DFT results

Crystal	Space group	System	Functional	Remark	Substitution energy [eV]
Ba₄Bi₃	I-43d	lead at the bismuth position, sublattice concentration 1/12	TPSS	doubtful: it includes the strain energy of another functional's geometry	1.23